DFT results

Formula  Symmetry  Method  Result
strontium sulphate  I41/amd, #141  HSE06  total magnetic moment per atom 0.00 μB per atom
Cr2Pu2S5  P21/m, #11  r2SCAN  average voltage vs. Li down to 0.05 V 0.82 V; specific capacity for lithium down to 0.05 V 356 mAh/g; volumetric change when discharged against lithium to a 0.05 V cut-off 57 %
NbS2Ti  P21/m, #11  r2SCAN  volume 15.8 Å³/atom
ZrTi2Zn2  I4/mmm  r2SCAN  theoretical E_gap 0.00 eV